DFT results

With binary-encounter-Bethe (BEB) theory on Hartree-Fock orbitals with an ωB97M-V threshold, we obtain for gaseous TiF2(NH3) (name: amminedifluorotitanium) (remark: not checked against measurements; Hartree-Fock's electronic state may differ from DFT's) an electron-impact ionization rate coefficient (Maxwellian electrons, kT = 2 eV) of 3.7e-16 m³/s, an electron-impact ionization rate coefficient (Maxwellian electrons, kT = 3 eV) of 1.8e-15 m³/s, an electron-impact ionization rate coefficient (Maxwellian electrons, kT = 5 eV) of 9.3e-15 m³/s and an electron-impact ionization rate coefficient (Maxwellian electrons, kT = 10 eV) of 4.7e-14 m³/s.

With binary-encounter-Bethe (BEB) theory on Hartree-Fock orbitals with an ωB97M-V threshold, we obtain for gaseous AsH2(OH) (name: hydroxyarsine) (remark: not checked against measurements) an electron-impact ionization rate coefficient (Maxwellian electrons, kT = 2 eV) of 1.5e-16 m³/s, an electron-impact ionization rate coefficient (Maxwellian electrons, kT = 3 eV) of 1.3e-15 m³/s, an electron-impact ionization rate coefficient (Maxwellian electrons, kT = 5 eV) of 8.3e-15 m³/s and an electron-impact ionization rate coefficient (Maxwellian electrons, kT = 10 eV) of 4.3e-14 m³/s.

Calculations on gaseous ZrOI2 (name: diiodooxozirconium) with binary-encounter-Bethe (BEB) theory on Hartree-Fock orbitals with an ωB97M-V threshold (remark: not checked against measurements; Hartree-Fock's electronic state may differ from DFT's) yield an electron-impact ionization rate coefficient (Maxwellian electrons, kT = 2 eV) of 5.9e-16 m³/s, an electron-impact ionization rate coefficient (Maxwellian electrons, kT = 3 eV) of 4.7e-15 m³/s, an electron-impact ionization rate coefficient (Maxwellian electrons, kT = 5 eV) of 2.8e-14 m³/s and an electron-impact ionization rate coefficient (Maxwellian electrons, kT = 10 eV) of 1.3e-13 m³/s.

Calculations on gaseous SbCl2 (name: antimony dichloride) with binary-encounter-Bethe (BEB) theory on Hartree-Fock orbitals with an ωB97M-V threshold (remark: not checked against measurements) yield an electron-impact ionization rate coefficient (Maxwellian electrons, kT = 2 eV) of 3.9e-16 m³/s, an electron-impact ionization rate coefficient (Maxwellian electrons, kT = 3 eV) of 2.8e-15 m³/s, an electron-impact ionization rate coefficient (Maxwellian electrons, kT = 5 eV) of 1.7e-14 m³/s and an electron-impact ionization rate coefficient (Maxwellian electrons, kT = 10 eV) of 8.2e-14 m³/s.

With binary-encounter-Bethe (BEB) theory on Hartree-Fock orbitals with an ωB97M-V threshold, we obtain for gaseous NiCl(OH) (name: chloro(hydroxo)nickel) (remark: not checked against measurements; Hartree-Fock's electronic state may differ from DFT's) an electron-impact ionization rate coefficient (Maxwellian electrons, kT = 2 eV) of 1.4e-16 m³/s, an electron-impact ionization rate coefficient (Maxwellian electrons, kT = 3 eV) of 1.3e-15 m³/s, an electron-impact ionization rate coefficient (Maxwellian electrons, kT = 5 eV) of 9.1e-15 m³/s and an electron-impact ionization rate coefficient (Maxwellian electrons, kT = 10 eV) of 5e-14 m³/s.

With binary-encounter-Bethe (BEB) theory on Hartree-Fock orbitals with an ωB97M-V threshold, we obtain for gaseous Nb(NtBu)Cl (name: (tert-butylimido)chloroniobium) (remark: not checked against measurements; Hartree-Fock's electronic state may differ from DFT's) an electron-impact ionization rate coefficient (Maxwellian electrons, kT = 2 eV) of 9e-16 m³/s, an electron-impact ionization rate coefficient (Maxwellian electrons, kT = 3 eV) of 5.6e-15 m³/s, an electron-impact ionization rate coefficient (Maxwellian electrons, kT = 5 eV) of 3.1e-14 m³/s and an electron-impact ionization rate coefficient (Maxwellian electrons, kT = 10 eV) of 1.5e-13 m³/s.

Calculations on gaseous TiH2Cl2 (name: dichlorodihydridotitanium) with binary-encounter-Bethe (BEB) theory on Hartree-Fock orbitals with an ωB97M-V threshold (remark: not checked against measurements; Hartree-Fock's electronic state may differ from DFT's) yield an electron-impact ionization rate coefficient (Maxwellian electrons, kT = 2 eV) of 1.3e-16 m³/s, an electron-impact ionization rate coefficient (Maxwellian electrons, kT = 3 eV) of 1.4e-15 m³/s, an electron-impact ionization rate coefficient (Maxwellian electrons, kT = 5 eV) of 1.2e-14 m³/s and an electron-impact ionization rate coefficient (Maxwellian electrons, kT = 10 eV) of 6.7e-14 m³/s.

With binary-encounter-Bethe (BEB) theory on Hartree-Fock orbitals with an ωB97M-V threshold, we obtain for gaseous ZrF4(PH3) (name: tetrafluoro(phosphine)zirconium) (remark: not checked against measurements; Hartree-Fock's electronic state may differ from DFT's) an electron-impact ionization rate coefficient (Maxwellian electrons, kT = 2 eV) of 6.2e-17 m³/s, an electron-impact ionization rate coefficient (Maxwellian electrons, kT = 3 eV) of 7.5e-16 m³/s, an electron-impact ionization rate coefficient (Maxwellian electrons, kT = 5 eV) of 7.2e-15 m³/s and an electron-impact ionization rate coefficient (Maxwellian electrons, kT = 10 eV) of 5.1e-14 m³/s.